Calculated properties

Within sX-LDA, the (110) surface plane of ordered AgTe₀.₅S₀.₅ in Cmc2₁, No. 36 (d_slab = 4.1 Å) (remark: doubtful: this k-mesh is coarse for a metal) is found to have a VBM depth below vacuum of 5.82 eV.

Within HSE12s, FeCo3Ga2 in P4/mmm is found to have a largest on-site spin moment of 3.436 Bohr magnetons.

The (110) surface plane of Ni₂CuAl₃ in P4/mmm, No. 123 (d_slab = 6.1 Å) was studied in r²SCAN, where its E_surf equals 1.57 J/m^2.

A neutral vacancy on the Mo sublattice (next to 5 S and 1 Se) in ordered MoReS₃.₅Se₀.₅ in Pm, No. 6 (24-atom host supercell, chemical potentials taken from the elemental phases) was studied in r²SCAN+D3(BJ), where its energy of formation equals 4.41 eV.

The (001) surface plane of La₂Pd₂Au₃ in C2/m, No. 12 (d_slab = 20.1 Å) was studied in HSEsol, where its calculated band gap equals 0.00 eV.

Within vdW-DF-C09, Ga2SiTe in I-42d is found to have a ΔEf of -0.12 eV per atom.

Within HSE06, Pd substituting for Ru in CsCl-type RuSi in Pm-3m (1 in 16) is found to have a density of states N(E) averaged over approximately EF ± 0.4 eV of 0.197 states/eV per atom.

The (11-20) surface of AgBr3 in R-3m (4.2 Å film) was studied in PET-OMat-S+D3(BJ) (machine-learned potential), where its E_surf equals 0.16 J/m^2.

A neutral vacancy on the Hf sublattice (9-fold site) in Hf₂TaMoSi₂ in Pmn2₁, No. 31 (24-atom simulation cell) was studied in r²SCAN, where its density of states N(E) averaged over approximately EF ± 0.4 eV equals 0.440 states/eV per atom.

MgPtAs in F-43m was studied in r²SCAN+SOC, where its density of states N(E) averaged over approximately EF ± 0.2 eV equals 0.409 states/eV per atom and its average vF equals 6.951 10⁵ m/s.

A sheet of ordered BiSbS₀.₅Te₂.₅ in P2/m, No. 10 (thickness of 2 layers) was studied in rVV10, where its electron band mass equals 0.09 m_e.

A Sb atom occupying a Sn lattice site (9-fold site) in Ca₃Ni₂Sn₄ in C2/m, No. 12 (1 out of 16) was studied in rVV10, where its density of states N(E) averaged over approximately EF ± 0.4 eV equals 0.542 states/eV per atom.

A Co atom occupying a Fe lattice site in calcite-type FeBO₃ (1 out of 8) was studied in PBEsol+SOC (remark: doubtful: the moment doesn't fit the electron count, so bands are partly filled on this k-mesh), where its M_tot per cell equals 2.821 Bohr magnetons, its largest on-site spin moment equals 3.815 Bohr magnetons and its maximum absolute site-resolved orbital moment m_orb equals 0.038 Bohr magnetons.

Within GGA-PBEsol, CsFe₂P₂ in I4/mmm, No. 139 is found to have a lattice constant a of 3.759 Å, a unit-cell edge length c of 13.92 Å, a crystal density of 5.175 g/cm3, a mean nearest-neighbour (NN) spacing of 2.449 Å and a mean P–neighbor distance (4 nearest neighbors) of 2.164 Å.

Co3Pd5Ni2 in P3m1 was studied in r²SCAN, where its density of states N(E) averaged over approximately EF ± 0.4 eV equals 1.068 states/eV per atom, its spin polarisation near the Fermi level equals -63.64 %, its G_Hill equals 62.42 GPa, its aggregate Young's modulus Y (VRH) equals 169.1 GPa, its elastic stiffness c11 equals 292.0 GPa and its elastic stiffness c12 equals 164.0 GPa.

A neutral vacancy on the Zn sublattice in ordered Cd₀.₇₅Zn₀.₂₅S₀.₅Te₀.₅ in P3m1, No. 156 (32-atom simulation cell) was studied in r²SCAN, where its largest host-atom relaxation distance equals 0.125 Å.

Within r²SCAN+SOC, the (10-10) surface of Zn6S5Se in P31m (17.2 Å film) is found to have an E_vac − E_CBM of 3.49 eV.

Within HISS, Sr₂Rh₄NiSb₃ in C222, No. 21 is found to have a density of states N(E) averaged over approximately EF ± 0.4 eV of 0.432 states/eV per atom and a largest on-site spin moment of 0.960 Bohr magnetons.

A (100) film of TiCo2Al2 (about 11 Å thick) was studied in r²SCAN, where its density of states N(E) averaged over approximately EF ± 0.2 eV equals 0.433 states/eV per atom, its spin polarisation near the Fermi level equals 33.86 % and its largest on-site spin moment equals 1.741 Bohr magnetons.

The (100) surface plane of ordered In₀.₅Al₀.₅Sb in P4̄m2, No. 115 (d_slab = 20.2 Å) was studied in HSE06, where its calculated band gap equals 1.16 eV.

Within HSE06, the (100) surface plane of Ba₃Pd₂Ga₂ in Immm, No. 71 (d_slab = 4.3 Å) is found to have a calculated band gap of 0.00 eV.

Ag₃PO₄ in R3c, No. 161 was studied in HSE06 (remark: doubtful), where its median energy of optical excitations equals 10.62 eV.

Within r²SCAN, the (010) surface plane of MnBiO₄ in Cmmm, No. 65 (d_slab = 13.5 Å) is found to have an E_surf of 0.73 J/m^2.

The (0001) surface plane of V₃Ru₂Fe₂ in R3̄m, No. 166 (d_slab = 5.9 Å) was studied in PBEsol+DMFT, where its highest long-lived on-site d-electron moment in the paramagnetic (PM) phase equals 1.721 Bohr magnetons, its highest instantaneous on-site magnetic moment of the d electrons equals 2.358 Bohr magnetons and its quasiparticle mass enhancement factor m*/mb equals 2.980.

NaCuZnSnS₄ in I4̄, No. 82 was studied in LDA, where its hole effective mass (harmonic mean over directions) equals 0.365 m_e, its enthalpy of mixing ΔH_mix from the I4̄2m end members Na₂ZnSnS₄ and Cu₂ZnSnS₄ equals 29.00 meV per atom, its G_Hill equals 17.60 GPa, its aggregate Young's modulus Y (VRH) equals 48.50 GPa, its ν_VRH equals 0.378 and its longitudinal wave speed cL in a polycrystal equals 4.786 km s⁻¹.

Within r²SCAN, a neutral O vacancy (site 3 of 5) in MgV4O10 in P-1 (30-atom cell, from the pure elements) is found to have an energy of formation of 4.72 eV.

Within r²SCAN, the (112̄0) surface plane of Co₄PdNi in P6̄m2, No. 187 (d_slab = 3.8 Å) is found to have a density of states N(E) averaged over approximately EF ± 0.2 eV of 0.788 states/eV per atom, a spin polarisation near the Fermi level of -68.82 % and a largest on-site spin moment of 2.171 Bohr magnetons.

Within WC, the (112̄0) surface plane of V₄Cr₂Mn₃ in P3̄m1, No. 164 (d_slab = 8.0 Å) is found to have a work function of 4.48 eV.

Within r²SCAN+D3(BJ), a sheet of YbOBr in P4/nmm, No. 129 (thickness of 3 layers) (remark: 4f levels left out) is found to have an E_vac − E_CBM of 2.47 eV.

Within r²SCAN, the (001) surface of Ag4Al7 in C2/m (6.6 Å film) is found to have a calculated band gap of 0.00 eV.

The (110) surface of Ga2GeS in I-42d (15.8 Å film) was studied in OFR2, where its calculated lowest direct bandgap equals 1.048 eV.

Within HSE06, the (010) surface plane of InAl₂N₃ in Cc, No. 9 (d_slab = 14.6 Å) is found to have an E_vac − E_CBM of 3.21 eV.